Calculated properties

compound; system; theory; result
gaseous Ga(NCO)2⁻; singlet, anion of: bis(isocyanato)gallium; ωB97X-D3(BJ); "centre-to-ligand Ga–N distance 2.021 Å; nitrogen–gallium–nitrogen angle 93 degrees"
transition state 2 of the aqueous-phase Ga(OH)2(H2O)-NHGa(OH)2(H2O) + H2SO4 reaction (Ga–N scission, cluster model of GaN); "3 further explicit waters, etchant at 1 mol/L, its parts already together, a path on which the metal first binds the new group; at this point: Ga-N breaks"; B3LYP-D4/C-PCM; "Ga–N distance to the leaving group 3.109 Å; absolute value of the imaginary frequency 87 cm-1"
the second transition state in the aqueous cleavage of the Ga-N bond of Ga(OH)2(H2O)-NH2 (a cluster model of GaN) by HBr; "3 further explicit waters, etchant at 1 mol/L, its parts already together, a path on which the metal first binds the new group; at this point: Ga-N breaks"; B3LYP-D4/C-PCM; "Ga–N distance to the leaving group 3.027 Å; absolute value of the imaginary frequency 144 cm-1"
gaseous Ga(NH2)3; -; PBE0-D3(BJ); "R(Ga-N), central atom-ligand 1.814 Å; partial charge on the central Ga from IAO population analysis 1.06 e; Bader partial charge on the Ga centre 1.69 e"
first intermediate in the aqueous cleavage of the Ga-N bond of Ga(OH)2(H2O)-NHGa(OH)2(H2O) (a cluster model of GaN) by oxalic acid; "3 further explicit waters, etchant at 1 mol/L, a path on which the metal first binds the new group; at this point: with the bond whole and a new group other than water on the metal"; B3LYP-D4/C-PCM; Ga–N distance to the leaving group 1.969 Å